When an isolated [110] nanowire with a diameter of 0.64 nm, made of Pt [Fm$\bar{3}$m, No. 225] (6 atoms per unit cell) is calculated with RPBE on rescaled PBEsol geometries (remark: this method missed its lab check on elements' work functions), the work function is 5.33 eV.
When an unsupported 4-nm-thick nanosheet with (111) faces, made of Ir [Fm$\bar{3}$m, No. 225] (18-layer slab) is calculated with RPBE on rescaled r2SCAN geometries (remark: this method missed its lab check on elements' work functions), the work function is 5.35 eV.
When initially bare Cu(110), after adsorbing 5.6 Cl per nm² (0.72 nm² cell) is calculated with RPBE//r2SCAN+rVV10 (remark: r2SCAN+rVV10 missed its lab check on level shifts), the work function Φ is 5.73 eV and the work function shift with respect to the unmodified surface is 1.43 eV.
We ran rev-vdW-DF2 on adsorbed layer of N atoms on Ru(10$\bar{1}$1) (simulation cell of 0.93 nm² in the surface plane) and found that its φ (coverage 1.1 nm⁻²) is 5.24 eV, its average net Bader charge on each adsorbate at 1.1 nm^-2 is -0.94 e, its φ (coverage 4.3 nm⁻²) is 5.50 eV, its average net Bader charge on each adsorbate at 4.3 nm^-2 is -0.91 e, its φ (coverage 7.6 nm⁻²) is 5.88 eV and its average net Bader charge on each adsorbate at 7.6 nm^-2 is -0.86 e.
When coherently strained Au on Rh(100) (3 monolayers) is calculated with r2SCAN+rVV10, the work function Φ is 5.36 eV, the d$_{min}$(first layer–Rh_sub) is 2.86 Å, the q$_{Bader}$ per atom (first layer) is -0.08 e, the absolute Hirshfeld spin moment per atom of the top layer is 0.00 μB and the top-layer d-band center, ε$_d$ − E$_F$ is -3.71 eV.
We ran rev-vdW-DF2 on an adsorbed layer of OH on Si-terminated C54-TiSi$_2$(111) (simulation cell of 1.36 nm² in the surface plane) (remark: the surface itself rearranges) and found that its φ (coverage 6.6 nm⁻²) is 3.81 eV and its average net Bader charge on each adsorbate at 6.6 nm^-2 is -0.82 e.
When a layer of adsorbed NH$_2$ on Si-terminated TiSi(210) (lattice parameters b < c < a) (simulation cell of 0.97 nm² in the surface plane) is calculated with rev-vdW-DF2, the φ (coverage 8.2 nm⁻²) is 2.77 eV, the average net Bader charge on each adsorbate at 8.2 nm^-2 is -0.67 e, the φ (coverage 12.3 nm⁻²) is 2.46 eV, the average net Bader charge on each adsorbate at 12.3 nm^-2 is -0.70 e, the φ (coverage 13.3 nm⁻²) is 2.54 eV and the average net Bader charge on each adsorbate at 13.3 nm^-2 is -0.70 e.
We ran rev-vdW-DF2 on atomic C adlayer on Si-terminated NbSi$_2$(10$\bar{1}$2) (simulation cell of 1.53 nm² in the surface plane) and found that its φ (coverage 0.7 nm⁻²) is 4.89 eV and its average net Bader charge on each adsorbate at 0.7 nm^-2 is -2.29 e.
When an unsupported 0.83-nm-thick nanosheet with (010) faces, made of NiSi [Pnma, No. 62] (5-layer slab) is calculated with DFT-r2SCAN (remark: this method missed its lab check on elements' work functions), the work function is 4.88 eV.
When an adlayer of CO on Mo(321) (1.11 nm² cell) is calculated with rev-vdW-DF2 (remark: the surface itself rearranges; at best metastable in rev-vdW-DF2; a forced packing, past saturation; may be far too high, as forms that rebuild the surface were set aside), the φ (coverage 19.8 nm⁻²) is 6.21 eV and the average net Bader charge on each adsorbate at 19.8 nm^-2 is -0.50 e.
When the TiN(100) surface carrying 16.8 adsorbed bromine atoms per nm², with no adsorbates beforehand (lateral cell area of 0.71 nm²) is calculated with r2SCAN+rVV10 (remark: a rebuilt layer, which a real surface needn't reach; the slab may be too thin), the work function Φ is 5.26 eV and the work function shift with respect to the unmodified surface is 2.46 eV.
We ran DFT-r2SCAN on a free-standing 0.42 nm diameter [110] nanowire of CoSi [P213] (8 atoms per repeat, as Co4Si4) (remark: this method missed its lab check on elements' work functions; partly reconstructed from the ideal cut; magnetic here, unlike the bulk, perhaps spuriously; counted from a Fermi level inside its gap) and found that its work function is 4.50 eV.
When bare Rh(111) following hydrogen adsorption, 1.3 × 10¹⁴ cm⁻² H added (lateral cell area of 0.75 nm²) is calculated with rev-vdW-DF2//r2SCAN+rVV10 (remark: its electronic state is in doubt; r2SCAN+rVV10 missed its lab check on level shifts; r2SCAN+rVV10's magnetism here may be an artefact), the work function Φ is 5.46 eV and the work function shift with respect to the unmodified surface is 0.02 eV.
When atomic Co adlayer on Si-terminated CoSi$_2$(111) (simulation cell of 1.12 nm² in the surface plane) is calculated with rev-vdW-DF2 (remark: lies above a mixture of thinner and denser layers in rev-vdW-DF2), the φ (coverage 10.8 nm⁻²) is 4.50 eV and the average net Bader charge on each adsorbate at 10.8 nm^-2 is -0.33 e.
When an unsupported 0.59-nm-thick nanosheet with (101) faces, made of MoSi$_2$ [I4/mmm, No. 139] (6 atomic layers thick, Si surface and Mo subsurface layers on each side, 0.99 Å apart before relaxation) is calculated with RPBE on rescaled r2SCAN geometries (remark: this method missed its lab check on elements' work functions), the work function is 4.83 eV.
We ran rev-vdW-DF2 on an adlayer of SiCl on Si-terminated IrSi(011) (axes b < a < c) (simulation cell of 1.57 nm² in the surface plane) and found that its φ (coverage 0.6 nm⁻²) is 5.00 eV, its average net Bader charge on each adsorbate at 0.6 nm^-2 is 0.60 e, its φ (coverage 2.5 nm⁻²) is 5.12 eV, its average net Bader charge on each adsorbate at 2.5 nm^-2 is 0.54 e, its φ (coverage 3.8 nm⁻²) is 5.15 eV and its average net Bader charge on each adsorbate at 3.8 nm^-2 is 0.53 e.
When a coherently strained Rh film on bare TaC(100) (3 monolayers) is calculated with r2SCAN+rVV10, the work function Φ is 4.34 eV, the d$_{min}$(first layer–C_sub) is 1.97 Å, the q$_{Bader}$ per atom (first layer) is -0.16 e, the absolute Hirshfeld spin moment per atom of the top layer is 0.00 μB and the top-layer d-band center, ε$_d$ − E$_F$ is -1.84 eV.
When an unsupported 0.52-nm-thick nanosheet with (100) faces, made of Co [Fm$\bar{3}$m, No. 225] (3-layer slab) is calculated with RPBE on rescaled PBEsol geometries (remark: this method missed its lab check on elements' work functions), the work function is 4.43 eV.